DFT results

Q: What does HSE06-D3(BJ)//r²SCAN+rVV10 give for the reaction HfH* + F* + H2(g) → HfH2* + HF(g) at a top Hf atom (originally bonded to 6 F; already out on the surface, 6.3 Å from its lattice site) on fluorinated m-HfO₂(1̄11) with 18.3 F/nm² (1.31 nm² cell of a rebuilt version of the surface) (remark: not checked against measurements; includes a rearrangement of the surface; the surface has many rebuilt forms, and lower ones may exist; the surface is metastable, as it has a lower form)?
A: The energy of reaction for ligand uptake is 1.94 eV.

Task: estimate the HSE result for the (Sc_{Ga}–Nᵢ) defect complex in gallium(III) nitride (charge 0, spin 1/2, about C1 symmetry, nucleus: Ga with 4 N at 1.91 to 1.95 Å, 2.54 Å from the atom with the most spin) (remark: the isotropic part lacks core polarization).
Answer: Fermi contact term for ⁶⁹Ga 174 MHz and dipolar hyperfine coupling T(⁶⁹Ga) (A∥ = A_iso + 2T) 18.5 MHz

Q: What does HSE06 ΔSCF give for an O atom (bonded to 2 Zn at 1.92 to 1.97 Å and 2 In at 2.13 to 2.35 Å; 5.0 Å from the defect's centre; 2.9 Å into the amorphous InGaZn4O7 from the interface) at an O vacancy (charge 0; 0.6 Å into the amorphous InGaZn4O7 from the interface) in a stack of amorphous HfO2 on amorphous InGaZn4O7 (remark: atoms' shifts narrowly missed their lab check; one small model of the interface)?
A: The ΔBE (O 1s, same atom, with defect minus without) is 0.01 eV.

Q: What does r²SCAN give for the (Al_{La}–N_{O}) defect complex in A-lanthanum(III) oxide (charge -1, at a 4-fold site of O, C1 but nearly Cs symmetry, local vibrational mode: the 2nd highest of 4, mainly a stretch of O-Al) (remark: its lab check passed, but had no case like this)?
A: The harmonic wavenumber shift Δν for ¹⁸O-for-¹⁶O substitution at one oxygen atom 1.82 Å from the defect's aluminum is -18.6 cm-1.